First-principles data

compound & space group & case & functional & remark & calculated band gap [eV] & expt. \\
\hline
CrAu$_{5}$ & No. 12 & - & DFT-PBEsol & - & 0.00 & - \\
Ca3Re2O7 & I4/mmm & - & DFT-HSE06 & - & 0.00 & - \\
CdGe$_{2}$ZnO$_{4}$ & No. 44 & using the CdSn$_{2}$ZnO$_{4}$ cell parameters & DFT-HSE06 & - & 1.84 & - \\
fct CoPt & - & uniaxial ε_[001] = +1%, ε$_{⊥}$ = 0 & DFT-HSE06 & - & 0.00 & unstrained CoPt (phase not stated): band gap 0 eV (metallic, no gap) \\
SbICl$_{6}$ & No. 113 & - & PBEsol+D3(BJ) & - & 0.63 & - \\
Nb$_{3}$Zr$_{3}$VBi$_{2}$ & No. 189 & - & r²SCAN+SOC & - & 0.00 & - \\
Ti$_{6}$IrS$_{2}$ & No. 189 & - & DFT-HSE06 & - & 0.00 & - \\
C$_{6}$H$_{8}$O$_{4}$ & No. 1 & at 4 GPa & MN12-SX & - & 4.60 & - \\
Cu$_{4}$In$_{3}$ & No. 139 & - & SOGGA11 & - & 0.00 & - \\
HoSCl & Pmmn & - & SOGGA & doubtful: the cells may be in different spin or electronic states, so their differences needn't come from the stated change & 0.00 & - \\
SmMn$_{2}$Ge$_{2}$ & No. 139 & - & DFT-HSE06 & - & 0.00 & - \\
Fe$_{6}$Ga$_{2}$Al & No. 12 & - & DFT-r2SCAN & - & 0.00 & - \\
CH$_{3}$Cl & No. 36 & at 4.5 GPa & rVV10 & - & 5.26 & - \\
SrPd$_{2}$SnP & No. 107 & - & WC & - & 0.00 & - \\
RbCdCl$_{2}$Br & No. 123 & using the CsCdCl$_{2}$Br cell parameters & DFT-HSE06 & - & 2.55 & - \\
CsBiSe$_{2}$ & No. 160 & - & GW (G0W0@r²SCAN) & - & 1.79 & - \\
CrRh$_{4}$NiAl$_{2}$ & No. 123 & - & TASK & - & 0.00 & - \\
Ta6W5Al & Immm & - & DFT-HSE06 & - & 0.00 & - \\
Ba$_{2}$ScAgO$_{4}$ & No. 123 & - & DFT-HSE06 & - & 3.22 & - \\
lithium hexafluorostannate & No. 149 & - & DFT-HSE06 & - & 7.62 & - \\
C$_{6}$H$_{12}$Cl$_{2}$HgN$_{4}$S$_{3}$ & No. 2 & - & DD-r²SCANH & - & 4.70 & - \\
RuZn2Cu4 & R3m & - & DFT-HSE06 & - & 0.00 & - \\
Zr$_{3}$TiS$_{8}$ & No. 166 & - & r²SCAN0 & - & 2.21 & - \\
Ba$_{2}$OHI & No. 2 & P-1 ordered phase, 57% dissimilar pairs & r²SCAN50 & - & 6.80 & - \\